1. Y2PTe (R3m): PBEsol E_form -1.6 eV per atom
2. InAsF6 (R-3): HISS+SOC computed lowest direct band-gap energy E_dir 5.346 eV
3. AgCl (R3m): HSE06 (remark: doubtful: it includes the strain energy of another functional's geometry) E_form -0.6 eV per atom; vs measured: AgCl (Fm-3m): formation enthalpy = -127.1 kJ/mol (298 K)
4. SbSeCl (R-3m), two-dimensional (2D) nanosheet, 3L: r²SCAN+D3(BJ) hole effective mass (harmonic mean over directions) 1.632 m0
5. InGa3Al3Sb7 (R3m), Si replacing Sb (Si_Sb) (site 6 of 7), substituted fraction x = 1/28: BEEF-vdW computed widest gap in the density of states around EF 0.226 eV, computed E_gap (HOMO-LUMO) 0.000 eV
6. YSc2Sb3 (I4/mmm), (100) face, 8.4 Å thick film: LDA computed energy band gap 0.0 eV
7. CuNiP (F-43m), Au substituting for Ni, 1 in 8: mBEEF (remark: doubtful: it includes the strain energy of another functional's geometry) substitutional energy 1.2 eV
8. Co4ZnGa3 (P4/mmm), (110) face, 6.0 Å thick film: PBEsol density of states within about 0.2 eV of the Fermi energy 1.144 states/eV per atom, electron spin polarization in an energy window around EF -50.88 %, largest single-site spin moment (m_max) 0.663 μB
9. W5Ag (Cmmm), (010) face, 13.9 Å thick film: r²SCAN+SOC vacuum work function 4.4 eV
10. Ga7P2As3Sb2 (R3m): LC-ωPBE computed widest gap in the density of states around EF 5.266 eV, computed E_gap (HOMO-LUMO) 5.266 eV
11. AgMnSnSe4 (Imma), neutral missing Mn atom (v_Mn), supercell size: 28 atoms, reference: pure elements: HSE06 (remark: doubtful: it includes the strain energy of another functional's geometry) defect formation energy 3.2 eV
12. Hg2ZnCd3S2Se4 (P1): r2SCAN hole effective mass (harmonic mean over directions) 0.199 m0, Hill shear modulus 17.04 GPa, aggregate Young's modulus Y (VRH) 46.40 GPa, excess enthalpy over a mechanical mixture of Cm HgZn2SSe2 and Cm HgCd2SSe2 2.687 meV per atom, ν_VRH 0.361, longitudinal sound speed in the polycrystalline material 3.580 km/s
13. orthorhombic SiS2 (Ibam), C replacing S (C_S), substituted fraction x = 1/24: LDA (remark: doubtful: it includes the strain energy of another functional's geometry) substitutional energy 5.6 eV
14. MgY2Au (P4/mmm): LDA density of states within about 0.2 eV of the Fermi energy 0.916 states/eV per atom, average Fermi velocity 3.104 10⁵ m/s
15. ZrCoGe (Pnma), (010) surface, 7.8 Å film: r²SCAN+rVV10 surface energy per unit area 2.5 J m⁻²
16. CaCu6O8 (Fm-3m), neutral H interstitial (H_i), supercell size: 30 atoms, reference: pure elements: r2SCAN defect formation energy -0.8 eV